Task: estimate the PET-OMAD-S (machine-learned potential) result for HgBiP (mercury bismuth phosphide) [P3m1, no. 156] (remark: without LO-TO splitting).
Answer: ω_max(Γ) 205 cm⁻¹